- Ni2Si (space group Pnma), antisite disorder, long-range order parameter 0.91, where 1 is ordered and 0 random, atoms at rest, averaged over directions: r2SCAN + Kubo-Greenwood on PBEsol geometries (remark: not checked against measurements) residual resistivity ρ_0 62.2 μΩ cm